{"compound": "clean Ir(111)", "system": "surface Ir atom (bonded to 9 Ir, and to C of the adsorbate; 0.2 Å above the adsorbate-free surface's top heavy atom) beside intact adsorbed Mo(CO)6, coverage 0.98 × 10¹⁴ cm⁻²", "method": "r²SCAN+rVV10", "remark": "at best metastable, as a reacted form is lower", "shortest bond length Ir-Ir [Å]": 2.70, "longest bond length Ir-Ir [Å]": 2.87, "bond length Ir-C (to the adsorbate) [Å]": 1.95}